First-principles data

Q: What does PET-OMat-S (machine-learned potential) give for GaRuV [I4mm]?
A: The lowest optical-branch frequency at the BZ center (negative for an imaginary mode) is 180.7 cm⁻¹.

Q: What does DFT (r2SCAN) give for F$_{6}$NiRh [P312]?
A: The lowest optical-branch frequency at the BZ center (negative for an imaginary mode) is 152.1 cm⁻¹.

Task: estimate the DFT (PBEsol) result for Ir$_{3}$Sn$_{2}$Ti$_{2}$ [R3m].
Answer: lowest optical-branch frequency at the BZ center (negative for an imaginary mode) 49.86 cm⁻¹

Q: What does DFT (PBEsol) give for PbTe$_{3}$ [P4/nmm]?
A: The lowest optical-branch frequency at the BZ center (negative for an imaginary mode) is 21.58 cm⁻¹.

Task: estimate the PET-OMat-S (machine-learned potential) result for AuGa$_{2}$Sc$_{3}$ [P4/mmm].
Answer: lowest optical-branch frequency at the BZ center (negative for an imaginary mode) 67.87 cm⁻¹

Q: What does DFT (PBEsol) give for Fe$_{2}$GaNi [I4/mmm]?
A: The lowest optical-branch frequency at the BZ center (negative for an imaginary mode) is 176.2 cm⁻¹.

Task: estimate the PET-OMat-S (machine-learned potential) result for CFeGe$_{2}$MnSc$_{2}$ [Cm].
Answer: lowest optical-branch frequency at the BZ center (negative for an imaginary mode) 120.1 cm⁻¹

Task: estimate the DFT (PBEsol) result for Ag$_{3}$PtZn$_{4}$ [P4/mmm].
Answer: lowest optical-branch frequency at the BZ center (negative for an imaginary mode) 49.46 cm⁻¹

Q: What does MACE-MPA-0 (machine-learned potential) give for CoTi$_{4}$ [I4/m]?
A: The lowest optical-branch frequency at the BZ center (negative for an imaginary mode) is 77.19 cm⁻¹.

Task: estimate the MACE-MPA-0 (machine-learned potential) result for FePt$_{8}$ [I4/mmm].
Answer: lowest optical-branch frequency at the BZ center (negative for an imaginary mode) 77.93 cm⁻¹

Task: estimate the MACE-MPA-0 (machine-learned potential) result for Au3Ag2Zn2 [C2/m].
Answer: lowest optical-branch frequency at the BZ center (negative for an imaginary mode) 36.96 cm⁻¹

Q: What does DFT (PBEsol) give for La2FePdO6 [R-3] (remark: not the ground state)?
A: The lowest optical-branch frequency at the BZ center (negative for an imaginary mode) is 62.40 cm⁻¹.

Q: What does SevenNet-l3i5 (machine-learned potential) give for AgNi$_{2}$Si [P4/mmm]?
A: The lowest optical-branch frequency at the BZ center (negative for an imaginary mode) is 93.59 cm⁻¹.

Q: What does MACE-MPA-0 (machine-learned potential) give for CoHfMoTi [F$\bar{4}$3m]?
A: The lowest optical-branch frequency at the BZ center (negative for an imaginary mode) is 128.8 cm⁻¹.

Task: estimate the PET-MAD-S 1.6 (machine-learned potential) result for AlAuTa$_{2}$ [I4/mmm].
Answer: lowest optical-branch frequency at the BZ center (negative for an imaginary mode) 88.39 cm⁻¹

Q: What does PET-MAD-S 1.6 (machine-learned potential) give for CsAcS2 [R3m]?
A: The lowest optical-branch frequency at the BZ center (negative for an imaginary mode) is 52.09 cm⁻¹.

Q: What does DFT (PBEsol) give for F$_{6}$FrRh [R$\bar{3}$]?
A: The lowest optical-branch frequency at the BZ center (negative for an imaginary mode) is 42.94 cm⁻¹.

Q: What does PET-MAD-S 1.6 (machine-learned potential) give for Cl$_{2}$F$_{4}$Rb$_{2}$W [C2/m]?
A: The lowest optical-branch frequency at the BZ center (negative for an imaginary mode) is -65.98 cm⁻¹.

Q: What does DFT (PBEsol) give for AuSn5P4 [I4/mmm]?
A: The lowest optical-branch frequency at the BZ center (negative for an imaginary mode) is 37.36 cm⁻¹.

Task: estimate the DFT (PBEsol) result for UPO4Cl [Cmcm].
Answer: lowest optical-branch frequency at the BZ center (negative for an imaginary mode) 41.66 cm⁻¹

Q: What does DFT (PBEsol) give for Sc$_{5}$Se$_{4}$Si [I4/m]?
A: The lowest optical-branch frequency at the BZ center (negative for an imaginary mode) is 91.82 cm⁻¹.

Q: What does DFT (PBEsol) give for La$_{2}$O$_{5}$Se$_{2}$Ta$_{2}$ [I4/mmm]?
A: The lowest optical-branch frequency at the BZ center (negative for an imaginary mode) is 42.96 cm⁻¹.

Q: What does PET-OMAD-S (machine-learned potential) give for H$_{2}$Rb$_{2}$Te [C2/c]?
A: The lowest optical-branch frequency at the BZ center (negative for an imaginary mode) is -183.9 cm⁻¹.

Q: What does SevenNet-0 (machine-learned potential) give for Co$_{4}$Fe$_{5}$Ni [P4/m] (remark: doubtful: it relaxed to a cell whose proportions differ from the given one's by over 8%)?
A: The lowest optical-branch frequency at the BZ center (negative for an imaginary mode) is 62.94 cm⁻¹.

Q: What does PET-OMat-S (machine-learned potential) give for Ge$_{2}$Hf$_{3}$SiTi$_{3}$ [P$\bar{6}$2m]?
A: The lowest optical-branch frequency at the BZ center (negative for an imaginary mode) is 104.5 cm⁻¹.

Q: What does DFT-LDA give for Br$_{4}$CaK$_{2}$ [C2/m]?
A: The lowest optical-branch frequency at the BZ center (negative for an imaginary mode) is 50.77 cm⁻¹.

Task: estimate the DFT (PBEsol) result for CuHfPd [P4/mmm].
Answer: lowest optical-branch frequency at the BZ center (negative for an imaginary mode) 78.21 cm⁻¹

Task: estimate the DFT (PBEsol) result for AsS$_{5}$Sc$_{6}$ [C2/m].
Answer: lowest optical-branch frequency at the BZ center (negative for an imaginary mode) 117.0 cm⁻¹

Task: estimate the DFT (PBEsol) result for F$_{6}$TaTl [R$\bar{3}$m].
Answer: lowest optical-branch frequency at the BZ center (negative for an imaginary mode) -29.23 cm⁻¹, ⟨ε$_{∞}$⟩ 2.540, n$_{avg}$ (long-wavelength limit, mean over directions) 1.594 and birefringence Δn (n$_{e}$ − n$_{o}$) 0.030

Task: estimate the PET-MAD-S 1.6 (machine-learned potential) result for Ba$_{3}$F$_{3}$N [P2$_{1}$/m].
Answer: lowest optical-branch frequency at the BZ center (negative for an imaginary mode) 43.93 cm⁻¹

Task: estimate the PET-OMAD-S (machine-learned potential) result for Zr2IrP [P21/m].
Answer: lowest optical-branch frequency at the BZ center (negative for an imaginary mode) 94.60 cm⁻¹

Task: estimate the DFT (PBEsol) result for Al$_{4}$CoPt$_{2}$ [R$\bar{3}$m].
Answer: lowest optical-branch frequency at the BZ center (negative for an imaginary mode) 80.64 cm⁻¹